First-principles data

Within r2SCAN meta-GGA, Pt7Ti3 (space group C2/m) is found to have a bulk resistivity times mean free path along the axis where the product is largest of 67.6 ×10⁻¹⁶ Ω m². GaNbV2 (space group P4/mmm) was studied in r2SCAN meta-GGA, where its shortest V–Ga bond length equals 2.71 angstrom and its shortest Nb–V bond length equals 2.72 angstrom. Within r2SCAN meta-GGA, LiGe2O2(AsO4) (space group C2/c) is found to have a VB1–VB2 splitting of 0.14 eV. Within r2SCAN meta-GGA, Cu3Ga4IrLa2 (space group P-4m2) (remark: metallic, and in good metals electrons carry most of the heat) is found to have a B/G of 2.88, a longitudinal wave speed cL of 4.18 km s⁻¹, a vt of 2.03 km s⁻¹, a vm of 2.29 km s⁻¹, a characteristic Debye temperature Θ of 258 K and a minimum lattice thermal conductivity κ_min of 0.66 W/m·K. Within r2SCAN meta-GGA, K3LuB24 (space group Amm2) is found to have a K 3p PDOS per atom integrated over occupied states of 6.0, a DOS-weighted average of E − EF over occupied K 3p states of -12.63 eV, a Lu 5d PDOS per atom integrated over occupied states of 1.5, a DOS-weighted average of E − EF over occupied Lu 5d states of -4.53 eV, a Lu 4f PDOS per atom integrated over occupied states of 14 and a DOS-weighted average of E − EF over occupied Lu 4f states of -6.05 eV. Within r2SCAN+U+rVV10, TlFeCl3 (space group C2/m) is found to have a Tl 6s PDOS per atom integrated over occupied states of 2.0, an occupied Tl 6s band center relative to the valence band maximum of -3.37 eV, a Tl 6p PDOS per atom integrated over occupied states of 0.7, a Fe 3d PDOS per atom integrated over occupied states of 6.2, an occupied Fe 3d band center relative to the valence band maximum of -3.51 eV and a Cl 3p PDOS per atom integrated over occupied states of 5.5. DyRb3Sc2Te6 (space group C2/m) was studied in r2SCAN+rVV10 shifted to the HSE06 gap (remark: 4f levels left out), where its calculated absorption edge offset above Eg equals 0.72 eV, its direct absorption edge (α = 10 μm⁻¹) equals 2.54 eV, its α at 589 nm (direct transitions only) equals 0.00 per μm and its ideal solar conversion efficiency of a 0.5 micron thick PV cell without phonon-assisted absorption equals 9.1 %. HfFe4Au (space group F-43m) was studied in r2SCAN+SOC, where its net spin magnetization equals 1.28 T. Within r2SCAN meta-GGA, InNbTi2 (space group P4/mmm) is found to have an interband part of Im ε(ω) at a photon energy of 3 eV of 18 and an interband part of Im ε(ω) at a photon energy of 5 eV of 13. RhSe3Y4 (space group Cmmm) was studied in r2SCAN meta-GGA, where its CIELAB lightness L* equals 63, its a* value equals -9, its b* equals -3 and its C* equals 10. Within r2SCAN meta-GGA, Ge6Mn6Yb (space group Amm2) is found to have an electronic density of states at the Fermi level N(EF) of 0.40 per eV per atom. CsMnPaSe4 (space group P21/m) was studied in r2SCAN+rVV10, where its ⟨μ_spin(Mn)⟩ including induced moments equals 5 μ_B.